Calculated properties

Within DFT (PBEsol), the V_Cd[0] defect (next to 3 S and 1 Se) in ordered Cd₀.₅Zn₀.₅S₀.₅Se₀.₅ (space group P3m1, No. 156) (32-atom cell) (remark: doubtful) is found to have a cell spin magnetic moment of 0.207 μ_B and a largest local magnetic moment (spin contribution) of 0.048 μ_B.
Within DFT (PBEsol), the Nb_W defect in ordered W₀.₅Mo₀.₅O₃ (space group P4cc, No. 103) (1 in 4) (remark: doubtful: the run may have ended in a false, metastable or unconverged electronic or spin state) is found to have a cell spin magnetic moment of 0.002 μ_B and a largest local magnetic moment (spin contribution) of 0.000 μ_B.
Within DFT (PBEsol), the Hg_Ga defect (6-fold site) in In₂Ga₂GeO₈ (space group P1, No. 1) (1 in 4) is found to have a cell spin magnetic moment of 0.999 μ_B and a largest local magnetic moment (spin contribution) of 0.215 μ_B.
The C_N defect (site 4 of 4) in Si₂GeN₄ (space group P2₁/m, No. 11) (1 in 16) was studied in DFT-LDA (remark: doubtful), where its cell spin magnetic moment equals 0.499 μ_B and its largest local magnetic moment (spin contribution) equals 0.173 μ_B.
Within r2SCAN+rVV10, the Ga_Si defect (site 5 of 9) in ordered Ge₀.₁Si₀.₉ (space group R3m, No. 160) (1 in 36) (remark: doubtful) is found to have a cell spin magnetic moment of 0.482 μ_B and a largest local magnetic moment (spin contribution) of 0.042 μ_B.
The Ge_N defect in tungsten dinitride (WN₂) (space group Fd3̄m, No. 227) (1 in 16) was studied in DFT (PBEsol) (remark: doubtful), where its cell spin magnetic moment equals 0.210 μ_B and its largest local magnetic moment (spin contribution) equals 0.038 μ_B.
A neutral As vacancy in wurtzite AlAs (space group P63mc) (72-atom cell) was studied in DFT (PBEsol) (remark: doubtful), where its cell spin magnetic moment equals 0.500 μ_B and its largest local magnetic moment (spin contribution) equals 0.032 μ_B.
The La_Sr defect in ordered Ba₀.₂₅Sr₀.₇₅F₂ (space group Pm3̄m, No. 221) (1 in 6) was studied in DFT (PBE) (remark: doubtful: the moment doesn't fit the electron count, so bands are partly filled on this k-mesh), where its cell spin magnetic moment equals 0.854 μ_B and its largest local magnetic moment (spin contribution) equals 0.271 μ_B.
Within AM05, the Bi_Mo defect (site 1 of 2) in VMo₂NbO₈ (space group Pmmm, No. 47) (25% Bi) (remark: doubtful) is found to have a cell spin magnetic moment of 4.906 μ_B.
Within rev-vdW-DF2, the Ga_Se[0] defect in ordered GaSe₀.₂₅S₀.₇₅ (space group P3m1, No. 156) (under -0.8% of biaxial strain in the (0001) plane, 32-atom cell) (remark: doubtful) is found to have a cell spin magnetic moment of 0.110 μ_B and a largest local magnetic moment (spin contribution) of 0.011 μ_B.
Within AM05, the V_Hg[0] defect (site 1 of 3) in CdHg₃Zn₂Te₆ (space group P3m1, No. 156) (36-atom cell) (remark: doubtful) is found to have a cell spin magnetic moment of 0.356 μ_B and a largest local magnetic moment (spin contribution) of 0.073 μ_B.
Within WC, the Ba_Na defect in sodium hydride (NaH) (space group I4/mmm, No. 139) (under +1% of biaxial strain in the (001) plane, 1 in 16) (remark: doubtful: a missing or small moment may come from starting with too little spin, or none) is found to have a cell spin magnetic moment of 0.000 μ_B and a largest local magnetic moment (spin contribution) of 0.000 μ_B.